## YZnGa₅ [P4/mmm, tetragonal]
PBEsol results
frequency of the lowest Γ-point optical mode (negative values denote imaginary frequencies): 51.40 cm⁻¹